[PBEsol+U] zircon-type EuCrO₄ (remark: without LO-TO splitting): highest zone-center phonon = 909 cm-1
[r2SCAN] SrHfSiO₅ in C2/c (remark: has imaginary modes; without LO-TO splitting): highest zone-center phonon = 966 cm-1